Simulation summary

With DFT (PBEsol), we obtain for a (100) slab of rutile TiO2 (space group P42/mnm, No. 136) (9.2 Å film) a surface energy of 0.83 J m⁻². In the lab, TiO2 (rutile, P42/mnm) shows a mean surface energy of 2.2 J/m² (calorimetry). With DFT (PBEsol), we obtain for a Si-for-P substitution (site 3 of 6) in TaNbP2 (space group Imm2, No. 44) (16.7% Si) a calculated E_gap (HOMO-LUMO) of 0.000 eV. With DFT (PBE), we obtain for a (0001) slab of hexagonal close-packed Lu (8.2 Å film) a work function φ of 3.28 eV. As measured, Lu (hcp, P63/mmc) has a work function of 3.3 eV. With r2SCAN meta-GGA, we obtain for a (100) slab of t-HfO2 (5.4 Å film) a VBM depth below vacuum of 5.07 eV. Calculations on a neutral O interstitial in RhO2 (space group P42/mnm) (24-atom cell, O-rich) with SevenNet-0 (machine-learned potential) yield a formation energy E_f of 1.87 eV. Calculations on LaSi2TaO8 (space group I-4m2, No. 119) with SevenNet-0 (machine-learned potential) (remark: without LO-TO splitting) yield a highest optical phonon frequency at Γ of 1016 cm-1. Calculations on a (110) slab of TaNb3 (space group Fm-3m, No. 225) (9.3 Å film) with DFT (PBEsol) yield a density of states within about 0.2 eV of the Fermi energy of 1.313 states/eV per atom. Calculations on a (11-20) slab of MoSiC2 (space group P63mc, No. 186) (4.7 Å film) with DFT-LDA (remark: doubtful: it includes the strain energy of another functional's geometry) yield a surface energy of 2.07 J m⁻².